crystal & space group & case & theory & remark & result \\
\hline
low-density a-InGaZnO$_{4}$ (ρ = 4.75 g/cm³) & - & O atom (bonded to 3 In; to 3 In and 1 Zn without the defect; 2.48 Å from the defect) at an O vacancy (charge +2; the missing O was bonded to 2 In and 1 Zn; nearest metals In at 2.2 Å, Zn at 2.3 Å, In at 2.4 Å, Ga at 3.2 Å and In at 3.5 Å) & DFT (r2SCAN) & such values missed their lab check; a learned potential made the glass; includes a lasting rearrangement of the glass & oxygen-17 quadrupolar coupling C_Q 3.92 MHz; quadrupolar asymmetry parameter η$_{Q}$ 0.66 \\
gas-phase reaction SbH2(OEt) → SbH + EtOH & - & - & transition-state theory on r2SCAN-D4//PBE0-D3(BJ) & not checked against measurements; the products need a change of spin & base-10 logarithm of the high-pressure limiting rate constant (in s⁻¹) at 200 °C -6.8; base-10 logarithm of the high-pressure limiting rate constant (in s⁻¹) at 300 °C -3.3; base-10 logarithm of the high-pressure limiting rate constant (in s⁻¹) at 400 °C -0.7 \\
alpha-quartz SiO2 & P3221 & B on Si's site next to Ga on Si's site, charge -1, spin 1/2, about C1 symmetry, nucleus: Si with 4 O at 1.59 to 1.63 Å, 3.77 Å from the atom with the most spin & DD-PBE0 on HSE06 geometries & the isotropic part lacks core polarization & Si-29 contact hyperfine constant 0.37 MHz; anisotropic ²⁹Si hyperfine constant b (A∥ = a + 2b) -0.29 MHz \\
isolated system of one neutral helium atom and one neutral sodium atom & - & different orbitals for different spins, lowest state found & scalar-relativistic r2SCAN & - & excess of α over β electrons at an interatomic distance of 0.6 Å 1; excess of α over β electrons at an interatomic distance of 0.7 Å 1; excess of α over β electrons at an interatomic distance of 0.8 Å 1; excess of α over β electrons at an interatomic distance of 0.9 Å 1; excess of α over β electrons at an interatomic distance of 1 Å 1; excess of α over β electrons at an interatomic distance of 1.1 Å 1 \\
Σ3 (11 11 -7)/(-1 -1 17)[1-10] asymmetric tilt grain boundary in fcc Al & - & - & LAK + Landauer transport & the same calculation in r2SCAN missed its lab check; may include another fault beside the boundary; a lower structure may exist & area-normalized resistance 0.243 fΩ m²; average probability that an electron coming from the (11 11 -7) grain is reflected 23.2 %; average probability that an electron coming from the (-1 -1 17) grain is reflected 27.5 %; Landauer conductance per unit area 1.043 ×10¹⁵ S/m² \\
dissociation of adsorbed AlHF into adsorbed AlF and H on the Al/Ni-terminated NiAl(110) surface & - & - & RPBE//rev-vdW-DF2 & - & activation energy from the adsorbed reactant 0.07 eV \\
Ga-substituted polar orthorhombic ZrO$_{2}$ with Ga on 6.25% of cation sites and 1.56% of the O sites vacant to compensate it & - & biaxially strained (-1%) (001) film, one Zr$_{30}$Ga$_{2}$O$_{63}$ special quasi-random supercell, monodomain state, direction 1 the long axis and direction 3 the polar axis, with P measured from fluorite & DFT (PBEsol) & not checked against measurements & e33 piezoelectric coefficient -0.76 C m⁻²; e31 piezoelectric coefficient -0.29 C m⁻²; e32 piezoelectric coefficient -1.80 C m⁻²; e15 piezoelectric coefficient -0.04 C m⁻²; e24 piezoelectric coefficient 1.09 C m⁻² \\
polar orthorhombic (Pca21) ZrO2 & - & stress-free, uniform polarization reversal with the polar and spacer layers swapping roles & DFT (r2SCAN) & not checked against measurements; another path to the same state is lower & energy barrier to polarisation reversal, ΔE$_{b}$ 79.2 meV per formula unit \\
SiOCN glass (H atomic fraction 11%, model stoichiometry Si$_{40}$O$_{40}$N$_{18}$C$_{10}$H$_{14}$) & - & one NH3 molecule, at one cell's bottleneck, in a ring of 8 Si, 1 C, 2 N and 5 O atoms, centred 2.03 Å from the nearest atom of the undisturbed glass, closest contact H to H 2.07 Å, at the transition state & r2SCAN+rVV10 & the glass is a bond-switching model & sum of the net Bader charges of the molecule's atoms 0.01 e; r$_{max}$ (longest bond in the molecule) 1.018 angstrom; greatest distance moved by any atom of the glass 0.19 angstrom; energy cost of deforming the glass 0.11 eV \\
N absorbed interstitially just under the (0001) surface of Ru & - & least tightly bound of 3 adsorbed N per cell (5.2 per nm²), incorporated at its most favorable site up to 2.15 Å into the slab, with the others kept on the surface & rev-vdW-DF2 & - & height of N relative to the top atomic plane of the clean surface -1.09 angstrom; shortest d(N–Ru) 1.84 angstrom; shortest distance from this nitrogen atom to another nitrogen atom of the layer 3.04 angstrom; partial charge on N from Bader analysis -0.86 e \\
CHC-covered Al-terminated θ-CuAl$_{2}$(001) & - & 1.46 nm² surface supercell & r2SCAN+rVV10//rev-vdW-DF2 & not checked against measurements; the surface itself rearranges & mean reaction energy per adsorbate for forming the adlayer from CH$_{4}$(g) and H$_{2}$(g), at 2.7 nm⁻² 3.59 eV; mean reaction energy per adsorbate for forming the adlayer from CH$_{4}$(g) and H$_{2}$(g), at 6.2 nm⁻² 3.60 eV; mean reaction energy per adsorbate for forming the adlayer from CH$_{4}$(g) and H$_{2}$(g), at 10.9 nm⁻² 4.04 eV \\
alpha-GaN & - & Si on the N site, defect charge -1, concentration 1e20 cm⁻³, carrier-phonon scattering not included & PBEsol (partly with r2SCAN force constants) + T-matrix and Boltzmann transport & the same calculation in r2SCAN missed its lab check on dopants that give free carriers; the defect's scattering is probably a little low; the change in the bonds probably reaches beyond the atoms calculated & average phonon-defect scattering rate at 1 THz due to force-constant changes only 0.11 ns⁻¹; average phonon-defect scattering rate at 1.5 THz due to force-constant changes only 0.61 ns⁻¹; average phonon-defect scattering rate at 2 THz due to force-constant changes only 2.3 ns⁻¹; average phonon-defect scattering rate at 3 THz due to force-constant changes only 24 ns⁻¹; average phonon-defect scattering rate at 4 THz due to force-constant changes only 110 ns⁻¹; average phonon-defect scattering rate at 6 THz due to force-constant changes only 70 ns⁻¹ \\